compound	space group	functional	result
magnesium manganese oxide Mg2Mn3O8	R3m	r2SCAN+U	NN Mn–O separation 1.86 Å; NN Mg–O separation 1.94 Å
intermetallic Hf6PtSn2	P-62m	r²SCAN	absorptive part of the interband relative permittivity at 3 eV 13; absorptive part of the interband relative permittivity at 5 eV 10